Computed values

Within r2SCAN on HSE06 geometries, tin incorporated on the hafnium sublattice (Sn_Hf) in monoclinic HfO2 (P21/c) (charge -1, spin 1/2, about C1 symmetry, nucleus: O with 2 Hf at 2.01 to 2.10 Å and 1 Sn at 2.06 Å, 2.06 Å from the atom with the most spin) (remark: this charge is never the stable one) is found to have a ¹⁷O quadrupole coupling constant of -1.93 MHz and a net unpaired spin inside the atomic Voronoi polyhedron of 0.060 electrons. Silicon incorporated on the gallium sublattice complexed with a zinc-on-gallium antisite (Si_Ga–Zn_Ga) in InGaZnO4 (indium gallium zinc oxide) (P2/m) (Ga and Zn ordered in rows, charge +1, spin 1/2, about C1 symmetry, nucleus: O with 1 Zn at 1.97 Å and 3 In at 2.16 to 2.18 Å, 2.88 Å from the atom with the most spin) was studied in r2SCAN on HSE06 geometries, where its ¹⁷O quadrupole coupling constant equals -0.91 MHz and its net unpaired spin inside the atomic Voronoi polyhedron equals 0.061 electrons. Fluorine incorporated on the oxygen sublattice complexed with a missing oxygen atom (F_O–v_O) in α-Al2O3 (R-3c) (charge 0, spin 1/2, about C1 symmetry, nucleus: O with 4 Al at 1.85 to 2.01 Å, 3.06 Å from the atom with the most spin) was studied in r2SCAN on HSE06 geometries, where its ¹⁷O quadrupole coupling constant equals 2.42 MHz and its net unpaired spin inside the atomic Voronoi polyhedron equals 0.043 electrons. Within r2SCAN on HSE06 geometries, N on O's site in bixbyite In2O3 (Ia-3) (charge 0, spin 1/2, about C1 symmetry, nucleus: O with 4 In at 2.15 to 2.25 Å, 2.89 Å from the atom with the most spin) is found to have a ¹⁷O quadrupole coupling constant of 2.28 MHz and a net unpaired spin inside the atomic Voronoi polyhedron of 0.036 electrons. Within r2SCAN on HSE06 geometries, zirconium incorporated on the silicon sublattice complexed with a missing oxygen atom (Zr_Si–v_O) in quartz (SiO2) (P3221) (charge -1, spin 1/2, about C1 symmetry, nucleus: O with 2 Si at 1.59 to 1.68 Å, 3.81 Å from the atom with the most spin) is found to have a ¹⁷O quadrupole coupling constant of -4.78 MHz and a net unpaired spin inside the atomic Voronoi polyhedron of 0.018 electrons. Within r2SCAN on HSE06 geometries, interstitial N in beta-Ga2O3 (C2/m) (charge +1, spin 1, about Cs symmetry, nucleus: O with 4 Ga at 1.89 to 2.10 Å, 2.81 Å from the atom with the most spin, mean of 2 alike) is found to have a ¹⁷O quadrupole coupling constant of -2.56 MHz and a net unpaired spin inside the atomic Voronoi polyhedron of 0.028 electrons. Aluminum incorporated on the titanium sublattice complexed with a missing oxygen atom (Al_Ti–v_O) in anatase TiO2 (I41/amd) (charge +2, spin 1/2, about C1 symmetry, nucleus: O with 3 Ti at 2.05 to 2.23 Å, with the most spin) was studied in r2SCAN on HSE06 geometries (remark: the defect's images may have set the spin's place), where its ¹⁷O quadrupole coupling constant equals -13.1 MHz and its net unpaired spin inside the atomic Voronoi polyhedron equals 0.813 electrons. Within r2SCAN on HSE06 geometries, interstitial H next to interstitial O in monoclinic ZrO2 (P21/c) (charge 0, spin 1/2, about C1 symmetry, nucleus: O with 1 O at 2.04 Å, 3 Zr at 2.20 to 2.22 Å and 1 H at 2.31 Å, with the most spin) (remark: this charge is never the stable one) is found to have a ¹⁷O quadrupole coupling constant of -9.61 MHz and a net unpaired spin inside the atomic Voronoi polyhedron of 0.652 electrons. Within r2SCAN on HSE06 geometries, Cu on Zn's site next to a vacancy of Zn in wurtzite ZnO (P63mc) (charge +1, spin 2, about C1 symmetry, nucleus: O with 3 Zn at 1.90 to 1.91 Å, 3.77 Å from the atom with the most spin) (remark: the ground state is unsure; sensitive to the k-mesh) is found to have a ¹⁷O quadrupole coupling constant of 0.56 MHz and a net unpaired spin inside the atomic Voronoi polyhedron of 0.174 electrons.